Computed values

r²SCAN+D3(BJ) gives a 2D slab of InSbSeTe2 (No. 166) (2 layers) a computed smallest valence-to-conduction band gap at the same k-point of 0.824 eV.